First-principles data

## the transition state of the gas-phase abstraction TiF4 + GeH3 → TiF3 + GeH3F, doublet path
ωB97X-D3(BJ) results
d(Ti–F) of the breaking bond: 1.89 angstrom
MBO of the breaking Ti–F bond: 0.63
incipient Ge–F bond distance: 2.26 angstrom
Mayer bond order of the developing germanium–fluorine bond: 0.21

## gas-phase conversion of TiH3F to TiH4 via protonolysis by H2 with release of HF
ωB97X-D3(BJ) results
Ti–F bond distance (reacting bond, first reactant): 1.74 angstrom
first-reactant Mayer bond order for the Ti–F bond that undergoes reaction: 1.00
Ti partial charge in the first reactant (Hirshfeld scheme): 0.62 e
length of the reacting H–H bond in the second reactant: 0.76 angstrom
Mayer bond order (MBO) of the second reactant's reacting H–H bond: 1.00